DFT results

bridged organosilica glass (SiCOH) with 25% CH2 and 75% O bridges (simulated as Si32C16O48H32), reaction Si-O + CH3OH → Si-OCH3 + H-O of one molecule with one Si-O bond, local geometry of one site selected for a low transition state: Si–O 1.63 Å, Si–O–Si 134°, 4 O nearest neighbours at the attacked Si, 2 Si at the leaving O
functional: r²SCAN on r²SCAN+rVV10 geometries
remark: the same calculation in r2SCAN+rVV10 missed its lab check on reaction energies; the glass is a bond-switching model
energy of reaction from the separated gas molecule and glass, negative when energetically favored: 0.20 eV

decomposition of surface-bound O2 to 2 surface-bound oxygen atoms on Rh(111) already carrying 9.9 O per nm², in-plane cell area 1.01 nm²
functional: r²SCAN+rVV10//rev-vdW-DF2
remark: not checked against measurements; the layer rearranges into a higher form than its reference, and a lower one may exist; the search may have missed a lower arrangement of the layer; the slab's lower magnetic state isn't used
surface reaction energy ΔE, each adsorbate in its own cell: -2.13 eV

CH3Cl* → CH3* + Cl* on the Mo/Si-terminated (110) surface of tetragonal MoSi2
functional: RPBE//rev-vdW-DF2
remark: not checked against measurements
surface reaction energy ΔE, each adsorbate in its own cell: -0.99 eV

methylated silica glass (SiCOH) with equal numbers of methyl groups and Si atoms (simulation cell Si22C22O33H66), reaction Si-O + CH3OH → Si-OCH3 + H-O of one molecule with one Si-O bond, lowest among the bonds of this kind examined
functional: rev-vdW-DF2 on r²SCAN+rVV10 geometries
remark: the same calculation in r2SCAN+rVV10 missed its lab check on reaction energies; the glass is a bond-switching model
energy of reaction from the separated gas molecule and glass, negative when energetically favored: -0.42 eV

surface reaction CH3OH_ads → CH3_ads + OH_ads on Mo(321) with a Br precoverage of 6.3 × 10¹⁴ atoms/cm², in-plane cell area 1.11 nm²
functional: RPBE//rev-vdW-DF2
remark: not checked against measurements
surface reaction energy ΔE, each adsorbate in its own cell: -1.26 eV

(111)-oriented β-PbF2 surface, ligand transfer F* + SiHCl(CH3)2 → Cl* + SiHF(CH3)2, which hands Cl to a top Pb atom (originally bonded to 7 F), surface area of 1.35 nm² per cell
functional: HSE06-D3(BJ)//r²SCAN+rVV10
remark: not checked against measurements; may include a rearrangement of the surface
E(adsorbed products) − E(separated reactants): -1.19 eV

surface reaction H2* + Br* → HBr* + H* at the Si-terminated HfSi(210) facet (axis convention b < c < a)
functional: optB88-vdW//rev-vdW-DF2
remark: not checked against measurements
surface reaction energy ΔE, each adsorbate in its own cell: 1.46 eV

hydrogenated amorphous silicon carbide (SiC:H) with 42% H (modelled as Si40C44H60), reaction Si-C + HCl → Si-Cl + H-C of one molecule with one Si-C bond, at one 1.9 Å bond picked for a low transition state, with the attacked Si bonded to 4 C, and the leaving C to 4 Si at angles of 84°, 104° and 136° to the bond
functional: rev-vdW-DF2 on r²SCAN+rVV10 geometries
remark: the same calculation in r2SCAN+rVV10 missed its lab check on reaction energies; the glass is a bond-switching model
energy of reaction from the separated gas molecule and glass, negative when energetically favored: 0.06 eV

reaction H2* → 2 H* on Al/Rh-terminated RhAl(110) precovered with 15.8 Al per nm², in-plane cell area 1.01 nm²
functional: RPBE//rev-vdW-DF2
remark: not checked against measurements; the surface itself rearranges
surface reaction energy ΔE, each adsorbate in its own cell: -0.17 eV

elementary step TaF5* → TaF4* + F* on the Al termination of Al3Ta(110) at 2.9 nm⁻² I precoverage, in-plane cell area 1.4 nm²
functional: optB88-vdW//rev-vdW-DF2
remark: this method puts whole depositions too far uphill; an adsorbed state may be short-lived
surface reaction energy ΔE, each adsorbate in its own cell: -0.12 eV

reaction Ir(cod)(Cp)* + H* → Ir(cod)* + CpH* on Ir(211), cod: 1,5-cyclooctadiene
functional: rev-vdW-DF2
remark: this method puts whole depositions too far uphill; an adsorbate's ring lies on the surface, and has nearly left its metal
surface reaction energy ΔE, each adsorbate in its own cell: -1.60 eV

Si2H6* dissociation to SiH3SiH2* + H* on the Ni/Si termination of NiSi(111), Cp-precovered at 1.9 nm⁻², in-plane cell area 1.54 nm²
functional: rev-vdW-DF2
remark: not checked against measurements
surface reaction energy ΔE, each adsorbate in its own cell: -1.29 eV

reaction HfHCp(NH)Cl* → HfCp(NH)Cl* + H* on Hf/N-terminated HfN(100)
functional: optB88-vdW//rev-vdW-DF2
remark: this method puts whole depositions too far uphill
surface reaction energy ΔE, each adsorbate in its own cell: 0.45 eV

reaction Ni(tmeda)Cl2* + Al(CH3)2* → Ni(tmeda)Cl* + Al(CH3)2Cl* on Al-terminated NiAl(100), tmeda: tetramethylethylenediamine
functional: rev-vdW-DF2
remark: this method puts whole depositions too far uphill
surface reaction energy ΔE, each adsorbate in its own cell: -0.14 eV

reaction Ru(chd)(CO)3* → Ru(chd)(CO)2* + CO* on Ru(10-11), chd: 1,3-cyclohexadiene
functional: RPBE//rev-vdW-DF2
remark: this method puts whole depositions too far uphill
surface reaction energy ΔE, each adsorbate in its own cell: -0.86 eV

the reaction Hdmap* → dmap* + H* on Al-terminated Ni2Al3(10-11), Hdmap: 1-dimethylamino-2-propanol, dmap: 1-dimethylamino-2-propoxide
functional: RPBE//rev-vdW-DF2
remark: not checked against measurements
surface reaction energy ΔE, each adsorbate in its own cell: -1.62 eV

Ge(111) whose top-layer Ge atoms each carry one F, etch step (*Ge)GeF3 + F(g) → *Ge• + GeF4(g) (F• breaking the last Ge-Ge back bond; once the site has reacted with 2 F2), surface area of 1.25 nm² per cell
functional: r²SCAN+rVV10
remark: not checked against measurements; an adsorbed atom starts beneath the surface
net reaction energy including product desorption, relative to the separated reactants: -3.09 eV

elementary step ZrCl4(ads) + SiCl3(ads) → ZrCl3(ads) + SiCl4(ads) on Si-terminated ZrSi2(021) (c < a < b axis setting)
functional: r²SCAN+rVV10//rev-vdW-DF2
remark: this method puts whole depositions too far uphill
surface reaction energy ΔE, each adsorbate in its own cell: 0.97 eV

amorphous Si2N2O with 1.7 NH2, 3.4 OH and 3.4 NH per nm², etch step (*N)(*O)2Si(NH2) + HF(g) → (*N)(*O)2SiF + NH3(g) (HF replacing NH2), at the Si that starts bonded to O at 1.63, O at 1.64, N at 1.71 and N at 1.72 Å, whose 1.71 Å bond breaks, 1.18 nm² cell
functional: rev-vdW-DF2//r²SCAN+rVV10
remark: not checked against measurements; its edge-sharing tetrahedra may be unusually reactive; one patch of a glass that a learned potential made; one site of one small amorphous model; the surface is metastable, as it has a lower form
energy of the separated products relative to the separated reactants: -0.83 eV
final-state energy relative to the separated reactants (products still adsorbed): -1.35 eV
desorption energy of the gas-phase product: 0.52 eV

low-cristobalite SiO2(101) carrying 4.9 single (Q³) SiOH groups per 100 Å², reaction O-H* + In(NMe2)3 → O-In(NMe2)2* + HNMe2 (first ligand exchange), in-plane supercell area of 1.63 nm²
functional: rev-vdW-DF2//r²SCAN+rVV10
remark: not checked against measurements; other bonds change too
energy of the separated products relative to the separated reactants: -2.26 eV
energy change on going from infinitely separated reactants to surface-bound products, before any desorb: -3.18 eV
gaseous product desorption energy: 0.92 eV

the reaction HI* → H* + I* on Al-terminated D023-ZrAl3(110)
functional: RPBE//rev-vdW-DF2
remark: not checked against measurements
surface reaction energy ΔE, each adsorbate in its own cell: -1.81 eV

reaction AlH(N(CH3)2)* → Al(N(CH3)2)* + H* on Al/Cu-terminated θ-CuAl2(101)
functional: rev-vdW-DF2
remark: this method puts whole depositions too far uphill
surface reaction energy ΔE, each adsorbate in its own cell: -0.06 eV

hydroxylated anatase TiO2(001), with 4.7 terminal OH per nm², reaction O-H* + SiH(NMe2)3 → O-SiH(NMe2)2* + HNMe2 (first ligand exchange), 1.28 nm² cell
functional: r²SCAN+rVV10
remark: not checked against measurements
overall reaction energy, from separated reactants to separated products: -1.09 eV
reaction energy ΔE, separated reactants → separated products, at the most favorable site found: -1.20 eV
reaction energy excluding product desorption (separated reactants to adsorbed products): -1.23 eV
product desorption energy: 0.14 eV

reaction HI* → H* + I* on Si-terminated tetragonal WSi2(112) precovered with 6.4 I per nm², in-plane cell area 1.24 nm²
functional: RPBE//rev-vdW-DF2
remark: not checked against measurements; the surface itself rearranges
surface reaction energy ΔE, each adsorbate in its own cell: -0.22 eV

clean TiO2-terminated (001) surface of tetragonal SrTiO3, etch step *TiBr + HBr(g) → *TiBr-Br + H (on 1 O) (HBr splitting its H-Br bond; once the site has reacted with 1 HBr), surface area of 1.21 nm² per cell
functional: r²SCAN+rVV10
remark: not checked against measurements; other bonds change too
product energy with respect to the separated reactants: -1.76 eV

*RuCl2(CO)3 → *RuCl(CO)3 + *Cl on the Al/Ru-terminated RuAl(110) facet
functional: r²SCAN+rVV10//rev-vdW-DF2
remark: this method puts whole depositions too far uphill; the slab's lower magnetic state isn't used
surface reaction energy ΔE, each adsorbate in its own cell: -0.86 eV

loss of a C atom from CH3C(C)(CH2)NH2* to the Pt(111) surface, leaving CH3C(CH2)NH2* + C*
functional: optB88-vdW//rev-vdW-DF2
remark: not checked against measurements
surface reaction energy ΔE, each adsorbate in its own cell: -0.48 eV

Si3H8_ad → SiH3SiH2_ad + SiH3_ad on I-precovered Mo3Si(110) (Si-term., 5.9 I_ad/nm²), in-plane cell area 1.35 nm²
functional: RPBE//rev-vdW-DF2
remark: not checked against measurements; it may split as it lands; an adsorbed state may be short-lived
surface reaction energy ΔE, each adsorbate in its own cell: 1.59 eV

amorphous GeSe network, reaction Ge-Ge + HCl → Ge-Cl + H-Ge of one molecule with one Ge-Ge bond, one 2.59 Å bond taken for a low-energy product, attacked Ge (2 Se and 1 Ge neighbours) and leaving Ge (3 Se and 1 Ge neighbours at 107°, 116° and 122° to the bond)
functional: rev-vdW-DF2 on r²SCAN+rVV10 geometries
remark: the same calculation in r2SCAN+rVV10 missed its lab check on reaction energies; a learned potential made the glass; the molecule splits at another bond first
energy of reaction from the separated gas molecule and glass, negative when energetically favored: -0.40 eV

Si28B24N54C8H10 model of amorphous SiBCN with 8 at.% hydrogen, reaction B-C + HBr → B-Br + H-C of one molecule with one B-C bond, attack on B (linked to 2 N, 1 C) with C leaving (linked to 3 B, 1 Si, at 103°/113°/117° to the breaking bond), for one representative linkage of 1.65 Å
functional: rev-vdW-DF2 on r²SCAN+rVV10 geometries
remark: the same calculation in r2SCAN+rVV10 missed its lab check on reaction energies; the glass is a bond-switching model; this glass's gap and easiest reactions may be those of defects; the molecule splits at another bond first
energy of reaction from the separated gas molecule and glass, negative when energetically favored: -0.67 eV

SiBrI2(a) → SiI2(a) + Br(a) on the Si-terminated (110) face of Mo5Si3
functional: RPBE//rev-vdW-DF2
remark: not checked against measurements
surface reaction energy ΔE, each adsorbate in its own cell: -1.18 eV

bare W(110), reaction TiCl2* → TiCl* + Cl* (further dissociation; following TiCl4 → TiCl3* + Cl* and then TiCl3* → TiCl2* + Cl*; the grafted Ti is bonded to four W of the surface), 1.13 nm² cell
functional: rev-vdW-DF2//r²SCAN+rVV10
remark: not checked against measurements
energy of reaction: 0.67 eV
reaction energy into the product at the optimal site identified: 0.52 eV